(101)-oriented CaNiAgGe surface [P4/nmm], 11.0-Å-thick slab; optB86b-vdW (remark: doubtful: it includes the strain energy of another functional's geometry); surface energy 0.7 J/m2
(11-20)-oriented KTiS2 surface [R3m], 7.1-Å-thick slab; PET-OMAD-S (machine-learned potential); surface energy 0.4 J/m2
(010)-oriented Ba2GeO2Te2 surface [P2_1/m], 12.8-Å-thick slab; HSE12s (remark: doubtful: it includes the strain energy of another functional's geometry); surface energy 0.1 J/m2
Bi3PS3 [P21/m], (010) surface, 8.1 Å film; LDA (remark: doubtful: it includes the strain energy of another functional's geometry); surface energy 0.5 J/m2